Calculated properties

Task: estimate the HSE result for a (100)-oriented tetragonal BaSb2Zn2 surface [#129] (10.1 Å film).
Answer: theoretical band gap 0.00 eV

Q: What does HSE give for a (100)-oriented tetragonal CoO6Sr2Tc surface [#87] (8.2 Å film) (remark: not the ground state)?
A: The theoretical band gap is 1.41 eV.